First-principles data

| Formula | Symmetry | Functional | Remark | net spin moment [μB/atom] |
|---|---|---|---|---|
| ErYSeO₆ | P312 | r2SCAN+rVV10 | 4f moments left out | 0.00 |
| Hf₄Mn₅NiSi₂ | Amm2 | DFT-r2SCAN | - | 0.44 |
| CaYPt₂ | Cmcm | revTPSS | - | 0.00 |
| In₂SbSe₅ | P3̄m1 | r2SCAN+rVV10 | - | 0.00 |
| Ti₂Fe₂C | Fd3̄m | DFT-r2SCAN | - | 0.79 |
| Ba₃Nb₂Re₂O₁₂ | Pn3̄m | DFT-HSE06 | the magnetic order is undecided | 0.00 |
| MgMn₂₂B₆ | Fm3̄m | DFT-r2SCAN | the magnetic order is undecided | 0.14 |
| YCo₃Ti₂N₄ | Amm2 | DFT-r2SCAN | the magnetic order is undecided | 0.61 |